Computed values

formula  symmetry  system  functional  density of states within about 0.4 eV of the Fermi level [states/eV per atom]
HfNbTi₃C₅  R3m, #160  -  DFT-HSE06  0.165
WTi₂SiC₄  Pm, #6  neutral Si self-interstitial, cell size N_atoms = 32  r2SCAN+SOC  0.340
Ta₂WMoSe₈  P-6m2, #187  neutral Mo antisite on the Se site (site 2 of 4), cell size N_atoms = 36  r2SCAN+rVV10  0.437
MgNiSi  P4/nmm, #129  -  DFT (LDA)  0.522
Hf15B3CN11  Cm  -  rev-vdW-DF2  0.236
Ti₃Mo₂Cu  P4/mmm, #123  -  BLYP  1.134
alpha-Sn  Fd-3m  Ca substituting for Sn, 1 in 32  r2SCAN+D3(BJ)  0.234
Hg₂NbF₆  P-31m, #162  -  DFT-r2SCAN  0.088